Calculated properties

- monoclinic ZrO$_{2}$, La-Cl pair ($\mathrm{La_{Zr}}$–$\mathrm{Cl_{O}}$), charge -1, spin 1/2, on the O site with 3 Zr at a mean 2.09 Å, about C1 symmetry, nucleus: Zr with 7 O at 2.06 to 2.30 Å, 3.09 Å from the atom with the most spin: PBEsol on HSE06 geometries (remark: hardly checked against measurements for such a metal; the orbital term is left out, and may be large; the isotropic part lacks core polarization) b(⁹¹Zr) (axial hf coupling, A∥ = a + 2b) -6.99 MHz